Calculations on LaZnGe₃ [I4̄m2, tetragonal] with DFT-HSE06 yield a D(E) averaged from about 0.2 eV below to about 0.2 eV above EF of 0.312 states/eV per atom.

With DFT-r2SCAN, we obtain for dititanium carbide [Pnnm, orthorhombic] (in the Sc₂C lattice) a bulk resistivity at room temperature of 80.1 micro-ohm cm.

Calculations on TaRuSb [F4̄3m, cubic] with DFT-r2SCAN yield a ΔHf of -0.46 eV atom⁻¹.

With DFT-PBEsol, we obtain for FePdRhGe [F4̄3m, cubic] (remark: doubtful: the cell is unstable against strain in DFT) a c11 of 120.3 GPa, a c12 of 236.8 GPa and a c44 of 58.53 GPa.

With SCAN, we obtain for MnIrCoGe [F-43m] (at 12 GPa) a net magnetization of 1.25 μB per atom.

With mBEEF, we obtain for YScAl₂O₆ [R3̄, rhombohedral] a ΔHf of -3.46 eV atom⁻¹.

Calculations on Al6PAs5 [C222] (+0.75% biaxial strain in the (001) plane) with DFT-PBEsol yield a volume of 22.6 Å³ per atom.

With RS-DDH, we obtain for zinc telluride [P6₃mc, hexagonal] (at p = 2 GPa) a calculated lowest direct band-gap energy E_dir of 2.293 eV. In the lab, ZnTe (F-43m) at ambient pressure shows a band gap of 2.3 eV (bulk).

With r2SCAN+D3(BJ)-ATM, we obtain for Mo₄InC₂As [P6̄m2, hexagonal] a D(E) averaged from about 0.2 eV below to about 0.2 eV above EF of 0.567 states/eV per atom.

With DFT-HSE06, we obtain for BiAsO4 [I41/a] a mass density of 7.627 g/cm³, an average nearest-neighbor distance of 1.816 Å, an a of 5.092 Å, a cell parameter along the c axis of 11.69 Å and an avg. NN distance at the Bi site (8 neighbors) of 2.463 Å. In the lab, it shows a density of 7.64 g/cm³ (tetrarooseveltite, scheelite type, from X-ray cell) and a = 5.08, c = 11.7 Å (tetragonal).

With SCAN, we obtain for zinc-blende CdTe [F-43m] a directionally averaged hole effective mass (harmonic mean) of 0.181 m₀. Experiment gives CdTe (F-43m) a hole mass of 0.66 m_e (zincblende, 77 K).

Calculations on cadmoselite (cadmium selenide) (+1% (101̄0) biaxial strain, out-of-plane dimension fixed) with r2SCAN0 yield a calculated bandgap of 2.41 eV. Experiment gives unstrained CdSe (hexagonal, P63mc) a band gap of 1.7 eV.

With PET-OMAD-S (machine-learned potential), we obtain for GeSi3 [P-3m1] a c44 of 40.21 GPa, a νH of 0.257, an empirically estimated Vickers hardness of 7.243 GPa, a polycrystalline longitudinal sound velocity of 6.809 km s⁻¹, a polycrystalline shear wave velocity of 3.894 km s⁻¹ and a Debye temperature from elastic constants of 470.0 K.

Calculations on Ba₂ZnH₆ [P3̄m1, trigonal] with SevenNet-0 (machine-learned potential) yield a Voigt–Reuss–Hill shear modulus of 17.77 GPa, a Hill-averaged Young's modulus of 46.23 GPa, a c11 of 87.57 GPa, a c12 of 33.89 GPa, a c13 of 21.48 GPa and a c33 of 44.28 GPa.

Calculations on calcium thiosilicate [Ama2, orthorhombic] with DFT-HSE06 yield a calculated bandgap of 4.22 eV.

With DFT-r2SCAN, we obtain for Ag3Si2 [R-3m] (on the lattice of Cu3Si2) a calculated bandgap of 0.00 eV.

With DFT-PBEsol, we obtain for RbLiCd3O4 [Cm] (+1% uniaxial strain along [010], other dimensions held) an E_strain of 0.515 meV/atom and a tension-positive uniaxial stress of 1.073 GPa.

Calculations on TaPd₂ [Immm, orthorhombic] with DFT-HSE06 yield a D(E) averaged from about 0.2 eV below to about 0.2 eV above EF of 0.455 states/eV per atom and an average vF of 6.082 10⁵ m/s.

With RS-DDH, we obtain for AgNCO [Cmcm, orthorhombic] a calculated lowest direct band-gap energy E_dir of 4.237 eV.

Calculations on Ti₂Ni [I4/mmm, tetragonal] (-1.2% isotropic strain within the (001) plane) with DFT (LDA) (remark: without LO-TO splitting) yield a highest optical phonon frequency at Γ of 333 cm-1.

With DFT-r2SCAN, we obtain for ZnAl2Se4 [P-42m] (+0.75% uniaxial strain along [110]) (remark: without LO-TO splitting) a highest optical phonon frequency at Γ of 405 cm-1.

Calculations on Cs₃OI [Pm3̄m, cubic] with SevenNet-0 (machine-learned potential) yield a polycrystalline longitudinal sound velocity of 2.331 km s⁻¹, a polycrystalline shear wave velocity of 1.286 km s⁻¹ and a Debye temperature from elastic constants of 123.1 K.

With r2SCAN+rVV10, we obtain for Ba₂SrMn₂O₈ [R3̄m, rhombohedral] (+0.75% isotropic strain within the (0001) plane) a maximum spin magnetic moment on a single atom of 1.537 Bohr magnetons, an E_strain of 0.732 meV/atom and a mean in-plane normal stress in the tension-positive convention of 1.034 GPa.

With optB88-vdW, we obtain for CaAgGeSi2 [I4mm] a volume of 20.1 Å³ per atom.

With PET-OMat-S+D3(BJ) (machine-learned potential), we obtain for Ca₂Y₂AgAuTe₆ [Amm2, orthorhombic] (+1% isotropic strain within the (001) plane) an E_strain of 1.285 meV/atom and a mean in-plane normal stress in the tension-positive convention of 0.715 GPa.

Calculations on ordered Sn₀.₂Ge₀.₆Si₀.₂ [Imm2, orthorhombic] with DFT (LDA) yield a volume of 24.1 Å³ per atom.

Calculations on ordered Sr₁.₇₅Ca₀.₂₅N [R3m, rhombohedral] with PET-MAD-S 1.6 (machine-learned potential) (remark: without LO-TO splitting) yield a highest optical phonon frequency at Γ of 406 cm-1.

With r2SCAN0, we obtain for Sc2Se3 [Immm] a calculated bandgap of 2.41 eV. In the lab, Sc2Se3 (Fddd) shows a band gap of 2.13 eV.

With DFT-HSE06, we obtain for Cd₂Zn [C2/m, monoclinic] (in the Au₂Zn lattice) (remark: without LO-TO splitting) a highest optical phonon frequency at Γ of 184 cm-1.

With DFT-PBEsol, we obtain for Mo₃Co [Pm3̄n, cubic] a volume of 14.1 Å³ per atom.

With PET-OMAD-S (machine-learned potential), we obtain for ordered AlAs₀.₈Sb₀.₂ [R3m, rhombohedral] a Voigt–Reuss–Hill shear modulus of 33.32 GPa, a Hill-averaged Young's modulus of 84.80 GPa, a c11 of 110.3 GPa, a c12 of 39.52 GPa, a c13 of 33.70 GPa and a c33 of 125.0 GPa.

With rVV10, we obtain for Pt₄S₂Se₅Te [P3m1, trigonal] (+1.5% isotropic strain within the (0001) plane) a calculated bandgap of 0.00 eV.